When an unsupported 8-cation-layer (100) slab cleaved from ferroelectric o-Hf0.5Zr0.5O2 (Pca21) (polar axis c, Hf and Zr in alternate planes, with 2 × (O replaced by 2 F) on each face per 26 Å² cell) is calculated with HSE06 on r2SCAN+rVV10 geometries (remark: not checked against measurements; the k-mesh can miss a band edge), the electron affinity (EA) based on the bulk conduction band edge, on the face with positive polarisation charge is 4.55 eV and the electron affinity χ of the negatively poled surface, referenced to the bulk conduction band minimum is 4.78 eV. We ran HSE06 on r2SCAN+rVV10 geometries on an antipolar Pbca ZrO2 (100) slab in vacuum (6 cation layers) (indexed on a 10.1 × 5.3 × 5.1 Å cell, with 1 H2O taken up on each face per 27 Å² cell) (remark: not checked against measurements; sensitive to the arrangement of H; the k-mesh can miss a band edge) and found that its χ (bulk CBM, two-surface average) is 2.34 eV.